DFT results

Q: What does VASP (PBEsol with hybrid band edges) give for SnSe with Ag impurities at 10^20.25 cm⁻³, grown at 495 °C under conditions corresponding to 0.5 on a scale from anion-poor (0) to anion-rich (1)?
A: The log₁₀ of the hole density in cm⁻³ is 19.30, the acceptor ionization energy is 0.00916 eV and the μ − μ_sat is 0.432 eV.

Task: estimate the r²SCAN result for the (221) CsCl-type LaS surface.
Answer: WF 2.4 eV
Experimentally, LaS (phase not stated) has a work function of 3.73 eV (1500 K, thermionic emission).

Q: What does HSE give for AsPSe3 [P21/c, no. 14]?
A: The calculated direct band gap is 2.43 eV.

Task: estimate the GGA-PBE result for FeY2 [I4/mcm, no. 140].
Answer: calculated band gap 0.0 eV